Computed values

[hybrid DFT (HSE06)] AgBi7Ge8Te20 (P1): calculated E_gap = 0.00 eV
[r2SCAN+rVV10] CaAl2O4 (P6322): calculated E_gap = 3.70 eV
[hybrid DFT (HSE06)] Bi4Se3S3 (Pmc21): calculated E_gap = 1.68 eV
[hybrid DFT (HSE06)] CaZrGe2O7 (C2/c): calculated E_gap = 6.04 eV
[hybrid DFT (HSE06)] KDyTiO4 (Pbcm) (remark: 4f levels left out): calculated E_gap = 4.03 eV
[r2SCAN+rVV10] Rb2SiTe5 (I4/mcm): calculated E_gap = 0.97 eV
[hybrid DFT (HSE06)] Ba2AlTe4 (P21/m): calculated E_gap = 0.00 eV
[r2SCAN+rVV10] Cd7P10 (Fdd2): calculated E_gap = 1.42 eV
[r2SCANh] LuAg8Zn16Al7O32 (I-42m): calculated E_gap = 1.56 eV
[hybrid DFT (HSE06)] Cu4Rh4(TeO4)(SO4)7 (Cm): calculated E_gap = 1.88 eV
[r2SCAN+rVV10] AuInSe2 (Ibam): calculated E_gap = 1.56 eV
[hybrid DFT (HSE06)] scheelite-type HfGeO4: calculated E_gap = 6.18 eV